compound	symmetry	system	functional	remark	result
BiNi2SbSc2	R3m	Cu-on-Ni substitution (Cu_Ni) (next to 1 Bi, 3 Sb and 4 Sc), 1 in 8	r2SCAN	-	calculated widest gap near the Fermi level 0.229 eV; calculated gap between filled and empty levels 0.000 eV
(100) CaIrNiP2 surface	I-4m2	7.9 Å film	r²SCAN+rVV10	-	work function 4.00 eV
Pd3V2	Cmcm	-	MACE-MPA-0 (machine-learned potential)	without LO-TO splitting	top optical phonon 186 cm⁻¹
Mg3ZnO4	Cm	Li substituting for Mg (site 1 of 3), 1 in 12	HSE06	-	calculated widest gap near the Fermi level 3.790 eV; calculated gap between filled and empty levels 0.220 eV; net spin moment of the cell 1 μB; largest spin moment on one atom 0.267 μB
Ba2InO6Pt	Fm-3m	neutral missing O atom (v_O), 30-atom cell, from the pure elements	HSE06	doubtful: it includes the strain energy of another functional's geometry	defect formation energy 0.70 eV
AlBGaN3	P21	neutral missing Al atom (v_Al), 36-atom cell	CAM-B3LYP	-	calculated gap between filled and empty levels 3.011 eV; net spin moment of the cell 3 μB; largest spin moment on one atom 0.567 μB
Sr8Sb5Te	I-4	-	LDA	-	density of states within about 0.4 eV of the Fermi level 0.576 states/eV per atom
CoGePd	P-62m	Mn-on-Co substitution (Mn_Co), 1 in 9	PBEsol	not the ground state	substitution energy -0.52 eV
AlGaNbTi	Pmmm	Pb-on-Ga substitution (Pb_Ga), 1 in 8	HISS	-	density of states within about 0.4 eV of the Fermi level 0.387 states/eV per atom
Hf3Ta2NbC6	P3m1	V substituting for Ta (site 1 of 2), 1 in 6	r2SCAN	-	substitution energy 0.82 eV
Ga5Al3Se7S	P3m1	-	EV93	-	calculated widest gap near the Fermi level 1.294 eV; calculated gap between filled and empty levels 1.294 eV
ScZr5Zn4	P4/mmm	-	PET-MAD-S 1.6 (machine-learned potential)	doubtful: it relaxed to a cell whose proportions differ from the given one's by over 8%	energy of formation -0.25 eV per atom
ScNb2B6	P6/mmm	(10-10) surface, 4.6 Å film	r²SCAN+D3(BJ)	-	density of states within about 0.2 eV of the Fermi level 0.444 states/eV per atom
(11-20) BaMnO6Pt surface	P312	7.7 Å film	r²SCAN+rVV10	-	largest spin moment on one atom 2.561 μB
(110) Ni4Pt surface	I4/m	4.0 Å film	HSE06	-	net moment 0.85 μB per atom
ordered Al0.5Ga1.5TiO5	Cm	-	PBEsol	doubtful	hole mass (harmonic mean over directions) 1.155 m_e